{"formula": "an isolated pair of neutral Mg and As atoms", "case": "lowest electronic state found, relative to the separate atoms", "xc": "scalar-relativistic CCSD(T)", "remark": "not checked against measurements", "interaction energy (2 Å apart) [eV]": 0.939, "interaction energy (2.4 Å apart) [eV]": -0.239}